At the transition-state theory on r²SCAN+rVV10 level, the reaction [C5H14NSi]* + Hf(OiPr)4 → OiPr* + [C5H14NSi]Hf(OiPr)3* (Hf(OiPr)4 = tetraisopropoxohafnium) at a full inhibitor layer of (dimethylamino)trimethylsilane (bound by SiMe3(NMe2) → SiC5H14N* + ½ H2; 2.0 per nm²) on bare W(110) (1.48 nm² cell, gas at 10 Pa) (remark: not checked against measurements; the product can fall back, so it assumes a further step that takes 1 s; with estimated vibrations) shows a log10 of the net turnover frequency in s⁻¹ at 150 °C, neglecting competing reactions of -23.6, a log10 of the net turnover frequency in s⁻¹ at 250 °C, neglecting competing reactions of -21.1 and a log10 of the net turnover frequency in s⁻¹ at 350 °C, neglecting competing reactions of -20.7.